When K substituting for W in amorphous WN (averaged over sites) is calculated with r2SCAN meta-GGA (remark: not checked against measurements; a learned potential made the glass; only 2 sites gave a value; sites were chosen for an easy hop of the host's atom), the binding energy with an adjacent tungsten vacancy, positive when binding is favorable is -0.01 eV.

When the W(C) defect in 4H-silicon carbide (P63mc) (4H polytype, C(h) site, neutral, W relaxed off-site into an interstitial-vacancy-like configuration, defect concentration 1×10²⁰ cm⁻³) is calculated with r2SCAN + T-matrix and Boltzmann transport (remark: this method missed its lab check), the mean defect-induced phonon scattering rate at 2 THz is 5.0 ns⁻¹, the mean defect-induced phonon scattering rate at 3 THz is 77 ns⁻¹, the mean defect-induced phonon scattering rate at 4 THz is 770 ns⁻¹, the mean defect-induced phonon scattering rate at 6 THz is 140 ns⁻¹, the mean defect-induced phonon scattering rate at 8 THz is 200 ns⁻¹ and the mean defect-induced phonon scattering rate at 12 THz is 180 ns⁻¹.

When the reaction Ru(tmm)(CO)3 → Ru(tmm)(CO)2* + CO (Ru(tmm)(CO)3 = tricarbonyl(trimethylenemethane)ruthenium) at a full inhibitor layer of acetylacetone (enol) (bound by Hacac + NH2* → C5H7O2* + NH3; 3.4 per nm²) on amorphous Si3N4 with 4.3 NH2 and 4.3 NH per nm² (1.16 nm² cell, gas at 10 Pa) is calculated with transition-state theory on rev-vdW-DF2//r2SCAN+rVV10 (remark: not checked against measurements; from a constrained structure, not a true saddle; its edge-sharing tetrahedra may be unusually reactive; one patch of a glass that a learned potential made; the slab has a lower form; with estimated vibrations), the log10 of the rate constant from the adsorbed state in s⁻¹ at 250 °C is -48.4.

We ran rev-vdW-DF2 on SiH3Cl adsorbed on bare W(110) (coverage 0.88 per nm², intact) (remark: at best metastable, as a reacted form is lower in r2SCAN+rVV10) and found that its shortest bond length between an Si atom of the adsorbate and an W atom of the surface is 2.51 angstrom.

We ran transition-state theory on r2SCAN-D4//PBE0-D3(BJ) on the gas-phase reaction B(OMe)3 + H2O → B(OH)(OMe)2 + MeOH (remark: not checked against measurements; the barrier from the reactants' complex may be much higher) and found that its common logarithm of the pseudo-unimolecular rate constant in s⁻¹ at 200 °C with the co-reactant at 100 Pa is -6.7, its common logarithm of the pseudo-unimolecular rate constant in s⁻¹ at 300 °C with the co-reactant at 100 Pa is -5.0 and its common logarithm of the pseudo-unimolecular rate constant in s⁻¹ at 400 °C with the co-reactant at 100 Pa is -3.8.

When the gas-phase dissociation RhCp(thf)⁺ → Rh(thf) + Cp⁺ (thf: tetrahydrofuran) is calculated with ωB97M-V//ωB97X-D3(BJ) (remark: not checked against measurements; a ground state's spin is unsure), the E_diss at 0 K is 6.16 eV.

When randomly placed interstitial C atoms in Rh (Fm-3m) (5.8 per 100 lattice sites) is calculated with DFT (PBEsol), the density is 12.4 g/cm³ and the volume change relative to the perfect crystal with the same number of lattice sites (uncertainty at least 0.5 percentage points) is 3.4 %.

When shear displacement of 1/2[1-10] across the (111) slip plane in BAs (boron arsenide) (F-43m) (shuffle plane, n-type with a carrier density of 2×10²⁰ cm⁻³) is calculated with PBEsol on r2SCAN geometries (remark: not checked against measurements), the unstable stacking energy, atoms relaxed laterally as well as along the fault normal is 2636 mJ/m².

We ran HSE06 hybrid DFT on the Ta(Ti) defect in rutile titanium dioxide (remark: a further charge may be stable; this method missed its lab check) and found that its highest thermodynamically stable charge state is 1 e and its minimum stable charge state is 0.00 e.

When a proton bound to O at the 180° domain wall on (100) in tetragonal BaTiO3 (with a and b clamped to SrTiO3, charge +1, defect at (0, 0.5, 0.5) of the non-polar parent's cell, one defect per 65 Å² of wall) is calculated with HSE06 on r2SCAN+rVV10 geometries (remark: not checked against measurements; uncorrected for its images' field, which can attract the wall), the domain-wall binding energy of the defect (positive = bound) is 0.013 eV and the unsigned energy difference of the defect between the two domains is 0.000 eV.

When polar orthorhombic HfO2 (space group 29) with a cation-site Ti fraction of 6.25% (stress-free, one Hf30Ti2O64 SQS, most favourable unconstrained ferroelectric reversal path identified in a cell of 32 f.u.) is calculated with r2SCAN+rVV10, the volume per cation at the transition state is 32.55 Å³ and the calculated band-gap energy (at the transition state) is 3.3 eV.

When S on O's site in ZrO2 (P42/nmc) is calculated with HSE06 hybrid DFT (remark: the host's gap may be too narrow), the (2+/0) level relative to the valence band maximum is 2.63 eV and the (2+/0) level's depth below the conduction band minimum is 3.11 eV.

When the reaction O-H* + SiMe3(OEt) → O-SiMe2(OEt)* + CH4 (first ligand exchange) on α-cristobalite SiO2(101) surface with a single-silanol density of 4.9 nm⁻² (1.63 nm² supercell) is calculated with transition-state theory on r2SCAN+rVV10 (remark: this method missed its lab check on barriers), the log10 of the surface reaction rate constant in s⁻¹, starting from the adsorbed state, at 100 °C is -13.1, the log10 of the surface reaction rate constant in s⁻¹, starting from the adsorbed state, at 200 °C is -7.8, the log10 of the surface reaction rate constant in s⁻¹, starting from the adsorbed state, at 300 °C is -4.4 and the log10 of the surface reaction rate constant in s⁻¹, starting from the adsorbed state, at 400 °C is -2.0.

We ran PBE0-D3(BJ)//ωB97X-D3(BJ) on the gas-phase ion-pair formation e⁻ + Ga(allyl) → Ga⁺ + allyl⁻ + e⁻ (remark: not checked against measurements) and found that its 0 K thermochemical threshold energy is 7.87 eV.

We ran r2SCAN+rVV10 on a free-standing (100) film of 3 cation layers cut from body-centred tetragonal (P42/mnm) ZnO (bare slab, Miller indices for a 5.5 × 5.5 × 3.3 Å cell) (remark: not checked against measurements) and found that its surface stress fxx (x along the 3.25 Å cell edge, tensile > 0) is -1.33 N/m, its τ⊥ (surface stress normal to the 3.25 Å cell edge, tension positive) is -1.54 N/m and its shear surface stress abs(f12) (axis 1 along the 3.25 Å lattice vector) is 0.00 N/m.

When an isolated neutral S–Ga atom pair (zero of energy at infinitely separated atoms, lowest electronic state obtained) is calculated with scalar-relativistic ωB97M-V (remark: not checked against measurements), the interatomic potential energy U(r) at r = 0.2 Å is 9370.2 eV, the interatomic potential energy U(r) at r = 0.25 Å is 5838.9 eV, the interatomic potential energy U(r) at r = 0.3 Å is 3775.0 eV, the interatomic potential energy U(r) at r = 0.35 Å is 2540.5 eV, the interatomic potential energy U(r) at r = 0.4 Å is 1783.0 eV and the interatomic potential energy U(r) at r = 0.45 Å is 1300.0 eV.